ZB InP, vacancy–carbon defect pair (V_P–C_P), charge +1, spin 1/2, about Cs symmetry, nucleus: In with 4 P at 2.55 to 2.58 Å, 4.1 Å from the atom with the most spin
functional: DD-PBE0 on HSE06 geometries
remark: this charge is never the stable one; the isotropic part lacks core polarization
¹¹⁵In isotropic hyperfine constant: 40.7 MHz
b(¹¹⁵In) (A∥ = a + 2b): 3.97 MHz

amorphous In-Ga oxide (In:Ga = 3:1), O atom (bonded to 3 In; 2.74 Å from the defect) at an O vacancy holding one H (charge +1; as H on metal; the missing O was bonded to 3 In; nearest metals In at 2.2 Å, In at 2.5 Å, In at 2.6 Å, In at 2.8 Å and Ga at 3.0 Å)
functional: HSE06 on r²SCAN geometries
remark: such values missed their lab check; a learned potential made the glass
C_Q(¹⁷O): 5.85 MHz

amorphous In-Ga-Zn oxide (In:Ga:Zn = 5:1:3), O atom (bonded to 2 In and 1 Zn; to 2 In and 2 Zn without the defect; 1.32 Å from the defect) at interstitial H (charge -1; as a hydroxyl; nearest metals Ga at 2.3 Å, Zn at 2.4 Å, In at 2.7 Å, Zn at 2.8 Å and In at 2.9 Å)
functional: HSE06 on r²SCAN geometries
remark: such values missed their lab check; a learned potential made the glass; it may ionize in a larger cell; metals trap two of the electrons, and in HSE06 such forms are almost never as stable as charge +1; includes a lasting rearrangement of the glass
C_Q(¹⁷O): -3.22 MHz

amorphous InGaZnO4 with 6.9 OH per nm², band of the bend of OH bonded to two Zn (the higher in wavenumber of 2 such; one mode per cell) at the reacting site before the step O-H* + Si(OEt)4 → O-Si(OEt)3* + EtOH, 1.2 nm² cell
functional: rev-vdW-DF2
remark: not checked against measurements; one small patch, and a learned potential made the glass
infrared band strength per cell for out-of-plane polarisation: 2.0 km/mol

bare (110)-oriented Mo, band of the Ga-C stretch of CH3 bonded to Ga and Mo (one mode per cell) at the reacting site after the step GaMe3 → GaMe2* + Me*, lateral cell size 1.1 nm²
functional: rev-vdW-DF2
remark: such values missed their lab check in r2SCAN+rVV10; the product may have lower forms
ω_harm: 421 cm^-1

Al (Fm-3m), dissolved Y
functional: DFT (r2SCAN)
remark: this method missed its lab check on differences between solutes
activation energy for vacancy-mediated diffusion at equilibrium, referenced to the most stable site: 1.15 eV

reaction Ru(cymene)(tmm)* → Ru(cyclo[C(C(CH3)2)CHCHC(CH3)CHCH])(tmm)* + H* on Ru(0001) precovered with 7.5 CO per nm², 1.59 nm² cell, cymene: p-cymene, tmm: trimethylenemethane
functional: r²SCAN+rVV10//rev-vdW-DF2
remark: the same calculation in rev-vdW-DF2 missed its lab check on clean surfaces' barriers; the barrier may be far too high, as the path may not begin at the reactant's lowest pose
E_TS − E_IS, with the adsorbed reactant as initial state: 0.77 eV
transition-state energy relative to that on the clean surface, both referenced to the gas phase: 0.63 eV

m-HfO2, zirconium–strontium defect pair (Zr_Hf–Sr_Hf), charge -1, spin 1/2, about C1 symmetry, nucleus: Hf with 7 O at 2.02 to 2.42 Å, 2.03 Å from the atom with the most spin
functional: hybrid DFT (HSE06)
remark: the isotropic part lacks core polarization
isotropic component of the ¹⁷⁷Hf hyperfine tensor: -24.5 MHz
¹⁷⁷Hf anisotropic hyperfine parameter b (A∥ = a + 2b): -0.90 MHz

amorphous ternary oxide containing gallium and zinc in a mole ratio of 5 to 1, O atom (bonded to 3 Ga; 3.36 Å from the defect) at interstitial H (charge -1; as a hydroxyl; nearest metals Zn at 2.3 Å, Ga at 2.3 Å, Ga at 2.4 Å, Ga at 2.7 Å and Ga at 3.0 Å)
functional: LAK on r²SCAN geometries
remark: such values missed their lab check; a learned potential made the glass; metals trap two of the electrons; includes a lasting rearrangement of the glass
C_Q(¹⁷O): 5.09 MHz

shorted FeCAP made of (001)-oriented Pca21 ZrO2 and Pt(111) electrodes, 8 cation layers thick, fcc Pt strained to match the film, abrupt interfaces, single domain, polarization referenced to cubic fluorite
functional: TASK on r²SCAN+rVV10 geometries
remark: not checked against measurements; the electrode is strained by up to 5.3%; an electrode reconstructed
out-of-plane E-field in the film (negative if depolarizing): 2.4 MV/cm

O vacancy holding one H in amorphous In-Sc oxide (In:Sc = 5:1), E_F = E_C, with ½O2 and ½H2 as reference states
functional: DFT (r2SCAN)
remark: a learned potential made the glass; not checked against measurements
standard deviation of the defect formation energy across sites (q = +1): 0.24 eV

amorphous 1:2:1 indium-gallium-zinc oxide, Zn atom (bonded to 4 O at 1.97 to 2.07 Å), pristine structure from quench run 5
functional: LAK on r²SCAN geometries
remark: such values missed their lab check; a learned potential made the glass
zinc-67 quadrupolar coupling C_Q: 17.1 MHz

bixbyite In2O3 (Ia-3), C on O's site, net spin 1 μB at charge +3 and 0 μB at charge +2
functional: HISS + one-dimensional multiphonon theory with HSE06 coupling
remark: it has rearranged away from the named sites; a lower state was found; one charge is never the lowest (negative U); from an extrapolated curve; near or past the s-wave limit, so it only shows fast capture; such values missed their lab check badly, and real capture can be far faster
electron trapping cross-section at 300 K, direct multiphonon mechanism, trap charge +3 before capture: 1.6e-12 cm²

rock-salt PbSe (Fm-3m), interstitial aluminum (Al_i)
functional: r²SCAN+rVV10
Bader charge of the Al atom in charge state +3: 2.21 e

reaction Ta((CH3)3CN)(N(CH3)2)3(NH2)* + H* → Ta((CH3)3CN)(N(CH3)2)2(NH2)* + HN(CH3)2* on N-terminated ε-TaN(10-11)
functional: harmonic transition-state theory on RPBE//rev-vdW-DF2
remark: only an estimate, as no saddle converged; further bonds break past the saddle
log10 k_fwd (s⁻¹ per site, unit coverages) at 200 °C: -7.2
log10 k_fwd (s⁻¹ per site, unit coverages) at 300 °C: -3.6
log10 k_fwd (s⁻¹ per site, unit coverages) at 400 °C: -1.1
log₁₀(k_−1/s⁻¹), reverse step, per site with θ = 1 for each reacting adsorbate, T = 300 °C: -14.2

H-covered Ge(001)-2×1, reaction GeCl2(g) + H* → GeHCl2* (insertion in a surface bond) at a surface Ge atom, 2.56 nm² slab cell
functional: ωB97M-V//r²SCAN+rVV10
remark: not checked against measurements
precursor-state adsorption energy before reaction (negative = bound): -0.67 eV
reaction energy ΔE, separated reactants → product: -1.04 eV

NF3 adsorbed on a free monolayer of MoS2, with one top S in 16 missing, coverage 0.72 per nm², intact
functional: r²SCAN+rVV10
remark: not checked against measurements; at best metastable, as a reacted form is lower in r2SCAN+rVV10
energy of adsorption, negative when adsorption is favorable: -0.22 eV

amorphous ternary oxide containing indium and gallium in a mole ratio of 1 to 2, O atom (neighbours Ga at 1.84 Å (which has 5 O), In at 2.16 Å (6 O), In at 2.30 Å (6 O)), pristine, quenched model 4, 1 eV broadening, energies calibrated against the measured ZnO peak
functional: r²SCAN with half a core hole
remark: such values missed their lab check; a learned potential made the glass
O K-edge XANES onset energy at σ = 0.25 Mb: 531.62 eV
E_centroid (O K-edge XAS, 528–548 eV): 538.43 eV
energy of the 1st of 4 peaks in the oxygen K-edge X-ray absorption spectrum: 533.3 eV
O K-edge absorption peak energy (2nd of 4 peaks): 534.8 eV
O K-edge absorption peak energy (3rd of 4 peaks): 537.2 eV
4th peak energy in O K-XANES (of 4 peaks): 539.7 eV

adsorbed SiH4 reacting with adsorbed I to give adsorbed SiH3 plus adsorbed HI on the Si-terminated (10-12) surface of NbSi2 precovered with 5.2 I per nm², simulation cell of 1.53 nm² in the surface plane
functional: harmonic transition-state theory on r²SCAN+rVV10//rev-vdW-DF2
remark: the same calculation in rev-vdW-DF2 missed its lab check on clean surfaces' barriers; the layer rearranges into a higher form than its reference, and a lower one may exist; the barrier may be too high, as the path starts above the reactants' lowest state
log10 k_fwd (s⁻¹ per site, unit coverages) at 200 °C: -13.1
log10 k_fwd (s⁻¹ per site, unit coverages) at 300 °C: -8.6
log10 k_fwd (s⁻¹ per site, unit coverages) at 400 °C: -5.4

the reaction SiI2N(CH3)2* → SiIN(CH3)2* + I* on Mo/Si-terminated tetragonal MoSi2(110)
functional: RPBE//rev-vdW-DF2
remark: not checked against measurements; an adsorbate has partly split
energy change of the surface reaction, each species adsorbed on its own: 0.17 eV

cyclo[C(CF3)CHC(CF3)OSiO]* → SiOC(CF3)(CHC(CF3)(O))* on Ir(111)
functional: harmonic transition-state theory on optB88-vdW//rev-vdW-DF2
remark: the same calculation in rev-vdW-DF2 missed its lab check on barriers
log10 k_f(200 °C) in s⁻¹: 6.1
log10 k_f(300 °C) in s⁻¹: 7.2
log10 k_f(400 °C) in s⁻¹: 8.0
log10 k_b(300 °C) in s⁻¹, backward reaction: 10.2

interstitial hydrogen near the interface between amorphous Al2O3 and monolayer MoS2, 2.4 Å inside a-Al2O3 from interface 1, coordinated by 1 O (q = +1) or 1 H (q = -1)
functional: HSE06+D3(BJ)
remark: one site in one model; one charge is only metastable; the defect moves or rebonds away from this site; its depth differs with its charge; this method missed its lab check; includes rebonding
mass-weighted displacement ΔQ between charge states +1 and -1: 6.3 amu^½ Å

amorphous Ga-Zn oxide (Ga:Zn = 2:1), O atom (bonded to 2 Ga and 1 Zn at 1.87 to 1.96 Å), defect-free, quenched sample 4
functional: LAK on r²SCAN geometries
remark: such values missed their lab check; a learned potential made the glass
C_Q(¹⁷O): 4.87 MHz

4H-SiC, phosphorus–beryllium defect pair (P_C–Be_Si), 4H polytype, charge +1, on the Si site with 4 C at 1.89 to 1.90 Å and the C site with 4 Si at 1.89 Å, atom: P with 1 Be at 2.13 Å and 3 Si at 2.17 to 2.19 Å, part of the defect
functional: DFT (r2SCAN)
remark: the ground state's spin is unsure
net Bader charge on P in the ground state: -1.64 e

O/1H-WSe2 (one O atom, pristine free-standing monolayer)
functional: rev-vdW-DF2 on r²SCAN+rVV10 geometries
remark: r2SCAN+rVV10 missed the one such barrier measured; the highest hop lies on one face, not in the crossing; partly strain, at r2SCAN+rVV10's lattice constant
transition-state energy for permeation relative to the free atom: -1.26 eV
saddle-point energy for passage through the sheet, referenced to ½ O2: 1.80 eV

W (Pm-3n), vacancy-assisted niobium migration, substitutional on the W site, paired with V_W
functional: optB86b-vdW on r²SCAN geometries
remark: the same calculation in r2SCAN missed its lab check on differences between solutes
intrinsic diffusion activation energy (equilibrium vacancies): 6.47 eV
activation energy for diffusion with a frozen-in vacancy concentration: 2.86 eV

GaAs (F-43m), P on As's site at the Ga core of the Lomer edge dislocation, Burgers vector 1/2⟨110⟩, line along ⟨110⟩, glide plane (001), core structure: 5/7 ring, one defect per 16.0 Å of line
functional: DFT (r2SCAN)
remark: the crystal between the cell's cores is strongly sheared
d_min(P–X) in bulk, X = any neighboring atom, charge state 0: 2.39 Å
Löwdin charge of P in the bulk, charge state 0: -0.07 e
bulk defect relaxation volume (q = 0): -5.4 Å^3

dangling bond on a Ge atom back-bonded to two Ge and one Si, near the interface between SiO2 and unstrained Si0.25Ge0.75(001), 0.5 Å into the Si0.25Ge0.75 from interface 2, total charge 0, reaction: Ge-H + H2O → Ge-OH + H2
functional: RPBE
remark: one path at one site in one model; the products have a lower arrangement; not checked against measurements
E_final − [E(isolated neutral passivated site) + E(H2O, gas)]: 1.32 eV

additional zinc atom in the amorphous Zr2Al2O7 matrix, in charge state +2, E_F = (E_VBM + E_CBM)/2, averaged over the most favourable site per cell
functional: DD-PBE0 on r²SCAN geometries
remark: not checked against measurements; a learned potential made the glass
solution energy relative to an isolated Zn atom: -1.73 eV

Ti (P63/mmc), free-standing 1.78 nm thick (10-11) film, thickness 16 atomic layers, two Ti-terminated surfaces, each cut 0.37 Å above the underlying layer, T = 300 K, I ∥ [11-2-3]
functional: DFT (r2SCAN)
remark: not checked against measurements; magnetic here, unlike the bulk, perhaps spuriously; functionals differ widely on its moments
width-normalized ballistic conductance: 8.07 G₀/nm
G_ballistic/A: 0.351 ×10¹⁵ S/m²
(G_bal/A)/(G_bal/A)_bulk: 0.525
σ/σ_bulk (same constant τ): 0.380
majority-spin fraction of the ballistic conductance: 46 %

α-Al2O3 (R-3c), interstitial Mo, net spin 3 μB at charge +3 and 2 μB at charge +2
functional: HISS
remark: the same atoms are lower as another defect; such values missed their lab check
emission FWHM at 0 K for electron capture in charge state +3: 0.77 eV
PL FWHM (0 K, hole capture, initial charge +2): 0.76 eV

Ga2O3 with an amorphous structure, reaction Ga-O + H2 → Ga-H + H-O of one molecule with one Ga-O bond, for one 1.79 Å Ga–O bond chosen for its low-energy transition state, attacked Ga coordinated by 4 O, leaving O by 2 Ga, Ga–O–Ga angle 103°
functional: transition-state theory on r²SCAN+rVV10
remark: not checked against measurements; a learned potential made the glass; other bonds change too; the search is unsure in glasses with a metal; reducing the cations instead may be far more favourable; includes a lasting rearrangement of the glass; no tunnelling or back reaction
log₁₀ of the pseudo-first-order rate constant per bond in s⁻¹, in equilibrium with gas at 1 bar and 400 °C: 3.2
log₁₀ of the pseudo-first-order rate constant per bond in s⁻¹, in equilibrium with gas at 1 bar and 900 °C: 4.6